First-principles data

Q: What does PET-OMat-S (machine-learned potential) give for ordered Hf0.5Ti2.5Ga2 (#83)?
A: The lowest optical phonon at the zone centre (negative if imaginary) is 85.57 cm⁻¹.

Task: estimate the r²SCAN+D3(BJ) result for C6H15Cl3CuN2O (Pna21) (at 0.5 GPa).
Answer: lowest optical phonon at the zone centre (negative if imaginary) 37.85 cm⁻¹

Task: estimate the MACE-MPA-0 (machine-learned potential) result for Ta3NiGe2Si2 (#25) (remark: doubtful: it relaxed to a cell whose proportions differ from the given one's by over 8%).
Answer: lowest optical phonon at the zone centre (negative if imaginary) 35.80 cm⁻¹

Q: What does GGA-PBEsol give for SbO2 (C2/c) (on the lattice of BiO2)?
A: The lowest optical phonon at the zone centre (negative if imaginary) is 48.90 cm⁻¹, the mean electronic relative permittivity is 5.796 and the long-wavelength refractive index (mean over directions) is 2.407.
As measured, unstrained SbO2 (cervantite, Pna21) has a refractive index of 2 (at 589 nm).

Q: What does PET-OMat-S (machine-learned potential) give for Sc3P2Bi (P63/mmc)?
A: The lowest optical phonon at the zone centre (negative if imaginary) is 44.34 cm⁻¹.

Task: estimate the PET-OMat-S (machine-learned potential) result for SrY4Ag5 (#123).
Answer: lowest optical phonon at the zone centre (negative if imaginary) 32.41 cm⁻¹

Q: What does r²SCAN give for SrGaSiH (#156) (-2.4% biaxial strain in the (10-10) plane)?
A: The lowest optical phonon at the zone centre (negative if imaginary) is 135.9 cm⁻¹.

Q: What does GGA-PBEsol give for Bi3RuSc2O9 (#164)?
A: The lowest optical phonon at the zone centre (negative if imaginary) is -201.0 cm⁻¹.